Calculated properties

hexagonal In$_{3}$NbS$_{2}$ (P$\bar{6}$m2) by r²SCAN+rVV10 → fraction of incident solar radiation absorbed by a flat surface 29 %, plasmonic quality factor −ε$_{1}$/ε$_{2}$ at 633 nm 0.46, reflectivity R(λ = 633 nm) 72 %, luminous transmittance in daylight (10 nm film) 29 %, ΔR between polarizations at 633 nm 19 points, intermediate principal plasma energy normalized to the largest 1
tetragonal Ge$_{2}$Pt$_{2}$Sr (I4/mmm) by r2SCAN meta-GGA → fraction of incident solar radiation absorbed by a flat surface 40 %, plasmonic quality factor −ε$_{1}$/ε$_{2}$ at 633 nm 0.19, reflectivity R(λ = 633 nm) 46 %, luminous transmittance in daylight (10 nm film) 45 %, ΔR between polarizations at 633 nm 20 points, intermediate principal plasma energy normalized to the largest 1
tetragonal Ag$_{2}$BaGe$_{2}$ (I4/mmm) by r2SCAN meta-GGA → fraction of incident solar radiation absorbed by a flat surface 48 %, plasmonic quality factor −ε$_{1}$/ε$_{2}$ at 633 nm 0.00, reflectivity R(λ = 633 nm) 41 %, luminous transmittance in daylight (10 nm film) 37 %, ΔR between polarizations at 633 nm 13 points, intermediate principal plasma energy normalized to the largest 0.76
tetragonal AgPPt$_{5}$ (P4/mmm) by r2SCAN meta-GGA → fraction of incident solar radiation absorbed by a flat surface 34 %, plasmonic quality factor −ε$_{1}$/ε$_{2}$ at 633 nm 0.43, reflectivity R(λ = 633 nm) 67 %, luminous transmittance in daylight (10 nm film) 21 %, ΔR between polarizations at 633 nm 6 points, avg. imaginary dielectric constant from band-to-band transitions (800–2500 nm) 39.0
tetragonal C$_{5}$Ta$_{4}$Ti (I4/m) by r2SCAN meta-GGA → fraction of incident solar radiation absorbed by a flat surface 37 %, plasmonic quality factor −ε$_{1}$/ε$_{2}$ at 633 nm 0.54, reflectivity R(λ = 633 nm) 54 %, ΔR between polarizations at 633 nm 1 points, intermediate principal plasma energy normalized to the largest 0.93, luminous transmittance in daylight (10 nm film) 49 %
CsCl-type InPd by r2SCAN meta-GGA → fraction of incident solar radiation absorbed by a flat surface 30 %, plasmonic quality factor −ε$_{1}$/ε$_{2}$ at 633 nm 0.58, reflectivity R(λ = 633 nm) 48 %, luminous transmittance in daylight (10 nm film) 45 %, ΔR between polarizations at 633 nm 0 points, intermediate principal plasma energy normalized to the largest 1
BaMgIn3 (I-4m2) by r2SCAN meta-GGA → fraction of incident solar radiation absorbed by a flat surface 43 %, plasmonic quality factor −ε$_{1}$/ε$_{2}$ at 633 nm 0.01, reflectivity R(λ = 633 nm) 57 %, luminous transmittance in daylight (10 nm film) 20 %, ΔR between polarizations at 633 nm 6 points, avg. imaginary dielectric constant from band-to-band transitions (800–2500 nm) 25.7
orthorhombic CaNiSi (Pnma) by r²SCAN+rVV10 → fraction of incident solar radiation absorbed by a flat surface 45 %, plasmonic quality factor −ε$_{1}$/ε$_{2}$ at 633 nm 0.06, reflectivity R(λ = 633 nm) 41 %, luminous transmittance in daylight (10 nm film) 42 %, ΔR between polarizations at 633 nm 11 points
orthorhombic AlGaLi (Cmmm) by r2SCAN meta-GGA → fraction of incident solar radiation absorbed by a flat surface 22 %, plasmonic quality factor −ε$_{1}$/ε$_{2}$ at 250 nm 2.19, reflectivity R(λ = 250 nm) 77 %, luminous transmittance in daylight (10 nm film) 14 %, ΔR between polarizations at 250 nm 7 points
hexagonal BCaSi (P$\bar{6}$m2) by r2SCAN meta-GGA → fraction of incident solar radiation absorbed by a flat surface 59 %, plasmonic quality factor −ε$_{1}$/ε$_{2}$ at 555 nm 0.00, reflectivity R(λ = 555 nm) 24 %, luminous transmittance in daylight (10 nm film) 63 %, ΔR between polarizations at 555 nm 2 points, intermediate principal plasma energy normalized to the largest 1
BaNi2Si2 (Cmcm) by r2SCAN meta-GGA → fraction of incident solar radiation absorbed by a flat surface 51 %, luminous transmittance in daylight (200 nm film) 0.0 %
orthorhombic PoSeY (Immm) by r²SCAN+rVV10 → fraction of incident solar radiation absorbed by a flat surface 57 %, plasmonic quality factor −ε$_{1}$/ε$_{2}$ at 633 nm 0.00, reflectivity R(λ = 633 nm) 45 %, luminous transmittance in daylight (10 nm film) 71 %, ΔR between polarizations at 633 nm 50 points
trigonal Li$_{3}$Sn (P3m1) by r2SCAN meta-GGA → fraction of incident solar radiation absorbed by a flat surface 54 %, plasmonic quality factor −ε$_{1}$/ε$_{2}$ at 555 nm 0.00, reflectivity R(λ = 555 nm) 35 %, luminous transmittance in daylight (10 nm film) 41 %, ΔR between polarizations at 555 nm 30 points, intermediate principal plasma energy normalized to the largest 1
tetragonal CaSn$_{4}$ (I4/m) by r2SCAN meta-GGA → fraction of incident solar radiation absorbed by a flat surface 25 %, plasmonic quality factor −ε$_{1}$/ε$_{2}$ at 532 nm 0.76, reflectivity R(λ = 532 nm) 75 %, luminous transmittance in daylight (10 nm film) 12 %, ΔR between polarizations at 532 nm 13 points, intermediate principal plasma energy normalized to the largest 0.71
cubic HgLi$_{12}$Sr (Fm$\bar{3}$c) by r2SCAN meta-GGA → fraction of incident solar radiation absorbed by a flat surface 9 %, plasmonic quality factor −ε$_{1}$/ε$_{2}$ at 555 nm 6.95, reflectivity R(λ = 555 nm) 92 %, luminous transmittance in daylight (10 nm film) 69 %, ΔR between polarizations at 555 nm 0 points, intermediate principal plasma energy normalized to the largest 1
tetragonal BaNb$_{4}$O$_{6}$ (P4/mmm) by r2SCAN meta-GGA → fraction of incident solar radiation absorbed by a flat surface 59 %, luminous transmittance in daylight (200 nm film) 0.0 %
orthorhombic LuNiSn$_{4}$ (Cmcm) by r2SCAN meta-GGA → fraction of incident solar radiation absorbed by a flat surface 36 %, plasmonic quality factor −ε$_{1}$/ε$_{2}$ at 633 nm 0.19, reflectivity R(λ = 633 nm) 63 %, luminous transmittance in daylight (10 nm film) 16 %, ΔR between polarizations at 633 nm 4 points, avg. imaginary dielectric constant from band-to-band transitions (800–2500 nm) 45.0
tetragonal CaMgPt$_{2}$ (P4/mmm) by r2SCAN meta-GGA → fraction of incident solar radiation absorbed by a flat surface 29 %, plasmonic quality factor −ε$_{1}$/ε$_{2}$ at 633 nm 1.07, reflectivity R(λ = 633 nm) 73 %, luminous transmittance in daylight (10 nm film) 32 %
L12 Pt$_{3}$Zr by r2SCAN meta-GGA → fraction of incident solar radiation absorbed by a flat surface 43 %, plasmonic quality factor −ε$_{1}$/ε$_{2}$ at 633 nm 0.00, reflectivity R(λ = 633 nm) 60 %, luminous transmittance in daylight (10 nm film) 13 %, ΔR between polarizations at 633 nm 0 points, intermediate principal plasma energy normalized to the largest 1
orthorhombic As$_{4}$Na$_{3}$Pd$_{4}$ (Pmmm) by r2SCAN meta-GGA → fraction of incident solar radiation absorbed by a flat surface 43 %, plasmonic quality factor −ε$_{1}$/ε$_{2}$ at 633 nm 0.48, reflectivity R(λ = 633 nm) 53 %, luminous transmittance in daylight (10 nm film) 45 %, ΔR between polarizations at 633 nm 33 points, intermediate principal plasma energy normalized to the largest 0.85
CrB-type calcium monosilicide by r²SCAN+rVV10 → fraction of incident solar radiation absorbed by a flat surface 62 %, plasmonic quality factor −ε$_{1}$/ε$_{2}$ at 633 nm 0.00, reflectivity R(λ = 633 nm) 34 %
YCu2Si2 (I4/mmm) by r2SCAN meta-GGA → fraction of incident solar radiation absorbed by a flat surface 46 %, plasmonic quality factor −ε$_{1}$/ε$_{2}$ at 800 nm 0.00, reflectivity R(λ = 800 nm) 52 %, luminous transmittance in daylight (10 nm film) 28 %, ΔR between polarizations at 800 nm 1 points, intermediate principal plasma energy normalized to the largest 1
Lu4NH4 (P-3m1) by r²SCAN+rVV10 → fraction of incident solar radiation absorbed by a flat surface 54 %, plasmonic quality factor −ε$_{1}$/ε$_{2}$ at 633 nm 0.29, reflectivity R(λ = 633 nm) 38 %, luminous transmittance in daylight (10 nm film) 64 %, ΔR between polarizations at 633 nm 33 points
cubic PdTl$_{2}$ (Fm$\bar{3}$m) by r2SCAN meta-GGA → fraction of incident solar radiation absorbed by a flat surface 24 %, plasmonic quality factor −ε$_{1}$/ε$_{2}$ at 633 nm 1.58, reflectivity R(λ = 633 nm) 80 %, luminous transmittance in daylight (10 nm film) 33 %